| Compound | Space group | Case | Functional | V/N [Å3/atom] |
|---|---|---|---|---|
| HfZr2S3Te3 | Cm | +2.4% biaxial strain in the (001) plane | r2SCAN+D3(BJ) | 28 |